O vacancy near the interface of amorphous Al2O3 on one-layer MoS2, in a-Al2O3, 6.3 Å from interface 2, site bonded to 3 Al, EF at the monolayer MoS2 VBM, referenced to molecular O2 by r2SCAN+rVV10 (remark: one site in one model; includes a wider rearrangement of the stack; not converged with the cell's size; not checked against measurements) → formation energy (charge 0) 5.85 eV
missing oxygen atom in amorphous In-Mg-Zn oxide with In, Mg and Zn in the atomic ratio 3:1:2, mean across sites, EF at CBM, reservoir ½O2 by HISS (remark: a learned potential made the glass; not checked against measurements; some of its traps are shallow in r2SCAN, and may ionise in a larger cell) → formation energy (charge 0) 3.59 eV
SiH3SiH2 adsorbate on the NiSi(111) slab with mixed Ni–Si termination and a pre-existing adlayer of 8.6 CO units per nm², A = 1.16 nm² by optB88-vdW//rev-vdW-DF2 (remark: the same calculation in rev-vdW-DF2 missed its lab check on clean surfaces; the surface itself rearranges; the layer rearranges into a higher form than its reference, and a lower one may exist) → formation energy (against SiH4(g) and H2(g)) 0.15 eV, change in adsorption energy from the clean surface (positive if weaker) 1.16 eV
NH2 adsorbed on Ru(10-15) precovered with 0.6 cymene per nm², 1.69 nm² cell, cymene: p-cymene by r2SCAN+rVV10//rev-vdW-DF2 (remark: the same calculation in rev-vdW-DF2 missed its lab check on clean surfaces; the search may have missed a lower arrangement of the layer) → formation energy (against NH3(g) and H2(g)) -1.33 eV
atomic tungsten on the silicon-terminated (112) face of tetragonal WSi2 precovered with oxygen at 14.5 atoms/nm², A = 1.24 nm² by r2SCAN+rVV10//rev-vdW-DF2 (remark: the same calculation in rev-vdW-DF2 missed its lab check on clean surfaces; the surface itself rearranges; the layer rearranges into a higher form than its reference, and a lower one may exist; an adsorbed state may be short-lived; the layer has a lower arrangement that the search missed; may include a further rebuilding of the surface) → formation energy (against W(s)) 1.06 eV, change in adsorption energy from the clean surface (positive if weaker) -0.46 eV
SiH3SiH2 adsorbed on Rh(211) precovered with 3.7 Si per nm², 1.07 nm² cell by r2SCAN+rVV10//rev-vdW-DF2 (remark: the same calculation in rev-vdW-DF2 missed its lab check on clean surfaces; a bond is so stretched that an adsorbate may be little more than its pieces; a pose with a barely broken bond is lower; an adsorbed state may be short-lived; the slab's lower magnetic state isn't used) → formation energy (against SiH4(g) and H2(g)) -2.82 eV
O_i near the HfO2/SiO2/Si0.5Ge0.5(001) interface (Si0.5Ge0.5 strained to Si), 0.1 Å into the amorphous SiO2 from interface 1, the upper (001) face of Si0.5Ge0.5 against SiO2, bonded to 2 Si at charge 0, bonded to 2 Si at charge -2, Fermi level at the VBM of Si0.5Ge0.5, against O2 molecules by HSE (remark: one site in one model; the defect moves or rebonds away from this site; not converged with the cell's size; not checked against measurements) → formation energy (charge 0) -3.88 eV, formation energy (charge -1) -2.01 eV
near-interface H_i at the GaAs(001)/pseudomorphic Al0.25Ga0.75As interface, 5.7 Å into the GaAs from interface 1, bonded to 1 As + 1 Ga at charge +1, bonded to 1 Ga at charge -1, Fermi level at the VBM of GaAs, against H2 molecules by HISS (remark: one site in one model; not checked against measurements) → formation energy (charge +1) 0.65 eV, formation energy (charge 0) 2.08 eV